Sr2ZrTiO6 [#123] | rigid-ion Morse (force field) | lowest ω_opt(Γ) (< 0 if imaginary) 93.24 1/cm
ordered Hf0.5Zr0.5Se2 [#12] | PBE+D3(BJ) | lowest ω_opt(Γ) (< 0 if imaginary) 59.08 1/cm
Ru, -2.4% isotropic strain within the (11-20) plane | WC | lowest ω_opt(Γ) (< 0 if imaginary) 213.0 1/cm
CdPdO2 [#123] | DFT (PBE) | lowest ω_opt(Γ) (< 0 if imaginary) -195.6 1/cm